PBEsol predicts that the (110) surface of In3PAs2 in C2221 (11.4 Å film) has an ionization potential (IP) of 4.95 eV.
PBE+D3(BJ) gives a 2D sheet of monoclinic InSe (number of layers: 2) an ionization potential (IP) of 5.45 eV.
LDA gives the orthorhombic Ta2O5 (010) surface in No. 59 (6.5 Å thick film) an ionization potential (IP) of 5.78 eV.
LDA predicts that the t-HfO2 (100) surface (7.2 Å thick film) has an ionization potential (IP) of 6.19 eV.
PBEsol gives a gallium-for-bismuth substitution (site 2 of 2) in a sheet of ScBi2SbTe6 (sublattice concentration 1/4) (remark: doubtful) an ionization potential (IP) of 5.08 eV.
PBEsol predicts that the orthorhombic YScInN3 (010) surface in No. 44 (4.7 Å thick film) has an ionization potential (IP) of 3.74 eV.
PBEsol gives the trigonal ScAl3N4 (11-20) surface in No. 156 (8.0 Å thick film) an ionization potential (IP) of 5.02 eV.
PBEsol gives the trigonal InGaPSb (11-20) surface in No. 156 (8.4 Å thick film) an ionization potential (IP) of 4.86 eV.
PBE predicts that the tetragonal LiAlO2 (001) surface in No. 92 (7.8 Å thick film) has an ionization potential (IP) of 6.38 eV.
HSE06 gives the (010) surface of NbVO5 in Cm (7.4 Å film) an ionization potential (IP) of 8.09 eV.
PBEsol predicts that the ilmenite NiTiO3 (0001) surface (18.4 Å thick film) has an ionization potential (IP) of 6.83 eV.
PBE predicts that the rock-salt PbTe (110) surface (13.7 Å thick film) has an ionization potential (IP) of 4.50 eV. When PbTe (Fm-3m) is measured, the ionisation energy is 5 eV (photoemission threshold).